Calculated properties

DD-r2SCAN gives the O self-interstitial in α-aluminium oxide (total spin moment of 1 μB in the +1 charge state and 0 μB in the 0 charge state) a generalized coordinate change ΔQ, charge states +1/0 of 3.95 amu^½ Å and a maximum atomic displacement between charge states +1 and 0 of 0.54 Å.

scalar-relativistic CCSD(T) predicts that the S–I pair (neutral atoms, isolated) (state: lowest found, energy reference: free atoms) (remark: not checked against measurements) has an energy relative to the separated atoms at R = 1.6 Å of 11.30 eV, an energy relative to the separated atoms at R = 1.8 Å of 2.584 eV, an energy relative to the separated atoms at R = 2 Å of -0.931 eV and an energy relative to the separated atoms at R = 2.2 Å of -2.067 eV.

HSE06 on r2SCAN+rVV10 geometries gives a slab model of the orthorhombic Pca21 ZrO2 (110) surface (free-standing, 8 cation layers) (clean slab at -3% equibiaxial strain, polar axis along [001]) (remark: not checked against measurements) an energy of the bulk counterpart under the same strain above the strain-free bulk P21/c phase of 144.4 meV per cation.

CCSD(T)//ωB97X-D3(BJ) gives the gas-phase dissociative electron attachment e⁻ + GaHEt → GaH + C2H5⁻ (remark: not checked against measurements) a thermodynamic threshold (T = 0 K) of 1.47 eV.

PBEsol + Landauer transport predicts that Sc at the (10-12)[1-210] symmetric tilt boundary in hexagonal close-packed Ru (sitting substitutionally on Ru positions, solute excess counted as 1.46 solute atoms per nm²) (remark: the same calculation in r2SCAN missed its lab check on pure metals' clean boundaries; may not be converged) has a solute-induced increase in specific grain boundary resistance of 0.025 fΩ m², an AR of 0.569 fΩ m², a mean probability of electron backscattering at the interface of 49.7 % and a Landauer–Büttiker conductance per unit area of 0.8727 ×10¹⁵ S/m².

rev-vdW-DF2 predicts that I in place of one Si atom 2.7 Å below the Si-terminated IrSi(011) surface (axes b < a < c) (remark: this method missed its lab check on pure metals; a whole plane shifted sideways, so it may depend on the slab's size; reference state: a whole plane shifted sideways, so it may depend on the slab's size) has a segregation energy E_seg with respect to the same type of site at a depth of 4.5 Å (negative if this site is favoured) of 0.55 eV.

RPBE gives an oxygen vacancy near the a-SiO2/β-Ga2O3(-201) interface (1.0 Å into the β-Ga2O3 from interface 1, total charge 0, reaction: the O vacancy + H2 → 2 H on its cations) (remark: one path at one site in one model; a lower spin state wasn't relaxed; not checked against measurements) a reaction energy of -2.88 eV.

r2SCAN with semicore states gives an O atom (bonded to 3 In at 2.11 to 2.26 Å) in amorphous InGaZnO4 of low density (4.75 g/cm³) (defect-free, quenched sample 1) (remark: such values missed their lab check; a learned potential made the glass) a ¹⁷O NMR quadrupolar coupling parameter C_Q of 3.65 MHz.

DD-r2SCAN predicts that Re on Si's site in beta-Si3N4 [P63/m] (net spin 0 μB at charge -3 and 1 μB at charge -4) (remark: one charge is never the lowest (negative U); an unsure charge correction) has a (3-/4-) defect level above the top of the valence band of 5.90 eV and a (3-/4-) defect level below the bottom of the conduction band of 1.05 eV.

rev-vdW-DF2 predicts that SiF2(ads) → SiF(ads) + F(ads) on Si-terminated NiSi2(111) has a r(Si···F) of the scissile bond in the transition structure of 2.09 Å, a ν_imag of the transition state (magnitude, slab frozen) of 160 cm^-1, a net charge on the adsorbate at the saddle point (Bader partitioning) of -0.62 e and a zero-point energy contribution to the forward activation barrier of -0.03 eV.

r2SCAN-D4//ωB97X-D3(BJ) gives the gas-phase dissociative electron attachment e⁻ + SiEt3 → SiEt2 + C2H5⁻ (remark: not checked against measurements) a thermodynamic threshold (T = 0 K) of 3.02 eV.

optB88-vdW//rev-vdW-DF2 predicts that cyclo[CH2CH2CH2CH2CH2CH]* → cyclo[CH2CH2CH2CH2CHCH]* + H* on Mo(110) (remark: the same calculation in rev-vdW-DF2 missed its lab check) has an E_a from the adsorbed reactant of 0.34 eV.